Calculated properties

| compound | space group | case | method | remark | result |
|---|---|---|---|---|---|
| AgInSe2 (AISe) | R-3m | (0001) slab, top layer a half layer of Ag, then Se | r2SCAN meta-GGA | - | γ_surf 0.52 J/m² |
| Cs3MnO3 | P-1 | (011) surface, ending in Cs over Cs and Cs | r²SCAN+U | The ionisation energy lies outside the usual range, so it may be wrong | perpendicular relaxation of the outermost cesium atoms away from the slab's central plane 0.00 Å |
| BaTe (barium monotelluride) | P63/mmc | excess electron self-trapped as a small polaron | r²SCAN+rVV10 | no self-trapped carrier was found | polaron self-trapping energy 0.00 eV |
| Al4Sr3O9 (010) surface | P-1 | top layer Sr, then O and, on the other side, top layer O, then Al | r2SCAN meta-GGA | - | averaged surface energy E_surf 1.22 J/m²; energy of occupied surface states above the valence band maximum 0.51 eV; depth of empty surface states below the conduction band minimum 0.35 eV; average of the principal surface stresses (mean of both faces, tension positive) -0.5 N/m |
| hexagonal SnFe3 | - | Cu as a dilute alloying solute | r2SCAN meta-GGA | it replaces Fe; with a chemical potential of 0.0 eV for the replaced atom | enthalpy of dissolution of the solute from its elemental form 0.25 eV |
| YbB2 (ytterbium diboride) | P6/mmm | - | r2SCAN meta-GGA | - | density of states at the Fermi level with spin-orbit coupling 2.02 per eV per atom |
| M'-yttrium orthotantalate | - | N on the O site (NO), site 4g at 0.27 0.44 0.99, in the growth that favours it most | r²SCAN with HSE06 band edges | further charges may be stable | energy of defect formation with the Fermi level at the gap centre 1.39 eV |
| TaBaF7 | Pa-3 | S on the F site (SF), site 24d at 0.05 0.12 0.26 | r²SCAN with HSE06 band edges | further charges may be stable | zero-phonon transition energy for hole capture by the q = -1 defect 4.86 eV; Franck-Condon shift dFC for capture of a hole by a center of charge -1 1.58 eV; average phonon energy for hole capture in charge state -1 37 meV; S (Huang–Rhys, lower bound) for h⁺ capture at q = -1 42.9; classical hole capture barrier (q = -1) 1.70 eV; peak photon energy emitted if hole capture by the -1 charge state is radiative 3.28 eV |